GeBiSbTe4 in R3m by r2SCAN+rVV10 (remark: doubtful: it includes the strain energy of another functional's geometry) -> formation energy from the elements -0.1 eV per atom
ordered Mg$_{0.25}$Cd$_{0.25}$Zn$_{0.5}$O in #38 by vdW-DF2 (remark: doubtful: it includes the strain energy of another functional's geometry) -> formation energy from the elements -1.9 eV per atom
InGa2P3 in P3m1, (11-20) surface, 7.9 Å film by PBEsol -> E$_{vac}$ − E$_{CBM}$ 4.1 eV
Si in #12, (001)-oriented surface, 11.1 Å film, hydrogen-capped by HSE06@PBE -> calculated minimum direct band gap 2.041 eV; vs measured: bulk Si (phase not stated): smallest direct gap 3.4 eV (4 K)
Mo, neutral oxygen at an interstitial site (O$_\text{i}$), 54-atom cell, from the pure elements by r2SCAN (remark: doubtful) -> formation energy E$_{f}$ -0.1 eV
BiSbTe$_{3}$ in #12, two-dimensional (2D) nanosheet, 1 layer by PBE+D3(BJ) -> energy of cleavage 0.5 J/m^2
TiCrC2 in R-3m by PET-OMat-S (machine-learned potential) (remark: without LO-TO splitting) -> highest-frequency Γ mode without LO–TO splitting 690 cm-1
ordered Cd$_{0.5}$Zn$_{0.5}$O in #31, (100)-oriented surface, 5.1 Å film by HSE06@PBE -> calculated bandgap 2.5 eV